crystal & system & method & remark & ¹⁷O quadrupole coupling constant (C_Q) [MHz] & EFG asymmetry parameter η \\
\hline
amorphous InGaZnO4 of low density (4.75 g/cm³) & O atom (bonded to 2 In and 1 Zn at 1.88 to 2.10 Å), defect-free, quenched sample 4 & DFT-r2SCAN & such values missed their lab check; a learned potential made the glass & 5.38 & 0.65 \\